DFT results

At the HSE06 ΔSCF level, an O atom (bonded to 1 Si at 1.62 Å and 2 Hf at 2.08 to 2.52 Å; 2.8 Å from the defect's centre; 0.2 Å into the monoclinic HfO2 from the interface) at an O vacancy (charge -1; spin moment 1 μB; 0.6 Å into the amorphous SiO2 from the interface) in a stack of monoclinic HfO₂(001)/amorphous SiO₂ stack (remark: atoms' shifts narrowly missed their lab check; one small model of the interface; the mean of any spin-split line) shows an O 1s core-level shift relative to the mean binding energy inside the defect-free monoclinic HfO₂ of 0.00 eV. At the LAK on r2SCAN geometries level, an O atom (bonded to 3 Ga; 2.82 Å from the defect) at an O vacancy holding two H (charge +2; as one H on metal and a hydroxyl; the missing O was bonded to 3 Ga; nearest metals Ga at 1.8 Å, Ga at 2.1 Å, Ga at 2.1 Å, Ga at 3.1 Å and Ga at 3.6 Å) in amorphous In-Ga oxide (In:Ga = 1:5) (remark: such values missed their lab check; a learned potential made the glass) shows a ¹⁷O quadrupolar coupling constant C_Q of 5.33 MHz. According to LAK on r2SCAN geometries, InP (F-43m) with Zr on 3.12% of the In sites (6.1×10²⁰ cm⁻³) (periodic array of neutral dopants, at the undoped r2SCAN+rVV10 lattice, site symmetry -42m, no spin-orbit coupling) (remark: not checked against measurements; another form is close in energy, and other methods may prefer it) has a computed majority-spin in-gap impurity band centroid above the valence band edge of 1.43 eV, a computed onset of the in-gap majority-spin impurity band (VBM set to zero) of 1.37 eV, a computed in-gap impurity band (IB) upper edge for majority spin (VBM = 0) of 1.47 eV, an occupation of the spin-up (majority) impurity band in the bandgap of 100 %, a degree of localisation on Zr of the majority-spin impurity band in the gap of 66 % and a weight on the first coordination shell of Zr of the majority-spin impurity band (IB) within the bandgap of 6 %. At the rev-vdW-DF2 level, adsorbed cyclo-CH(O)CHCHCHCHCH on the (100) surface of iridium shows a net Bader charge of the adsorbate of -0.59 e, an adsorbate-induced work function change, one adsorbate per 1.19 nm² of -1.02 eV and a top harmonic vibrational frequency of the adsorbed species of 3091 1/cm.